the anation of [Ir(H₂O)₆]³⁺ by C₆H₄N₃⁻ in aqueous medium to yield [Ir(C₆H₅N₃)(OH)(H₂O)₄]²⁺ and H₂O (ligand, in any protonation state: benzotriazole) was studied in LC-ωPBE-D3(BJ)/SMD//B3LYP-D4 with no outer waters (remark: the same calculation in ωB97M-V/SMD missed its lab check; the method's mean absolute error on like measurements is 10.4 log units), where its log₁₀ K_bind (25 °C) equals 26.2.